First-principles data

At the r2SCAN+U level, cubic Cu₃Fe₄CmO₁₂ (space group Im-3) shows a Vzz(Cm) of 0.00 ×10²¹ V/m², an oxygen electric field gradient (Vzz) of 8.21 ×10²¹ V/m², a η of the EFG at O of 0.99, an abs(CQ) for O of 5.08 MHz and a highest nuclear quadrupole resonance frequency of oxygen of 1.35 MHz.
According to r2SCAN, FeRh3Ga2 (space group P-3m1) has an iron electric field gradient (Vzz) of -1.92 ×10²¹ V/m², a η of the EFG at Fe of 0.00, a gallium electric field gradient (Vzz) of 0.53 ×10²¹ V/m², a η of the EFG at Ga of 0.00, an abs(CQ) for Ga of 2.19 MHz and a highest nuclear quadrupole resonance frequency of gallium of 1.10 MHz.
At the r2SCAN level, hexagonal europium trihydroxide shows an oxygen electric field gradient (Vzz) of 12.9 ×10²¹ V/m², a η of the EFG at O of 0.04, an abs(CQ) for O of 7.99 MHz, a highest nuclear quadrupole resonance frequency of oxygen of 2.40 MHz, a hydrogen electric field gradient (Vzz) of 4.54 ×10²¹ V/m² and a η of the EFG at H of 0.01.
At the r2SCAN level, rhombohedral CsEu(SeO₄)₂ (space group R-3) shows a cesium electric field gradient (Vzz) of 7.62 ×10²¹ V/m², a η of the EFG at Cs of 0.00, an abs(CQ) for Cs of 0.632 MHz, a highest nuclear quadrupole resonance frequency of cesium of 0.135 MHz, a selenium electric field gradient (Vzz) of -5.70 ×10²¹ V/m² and a η of the EFG at Se of 0.00.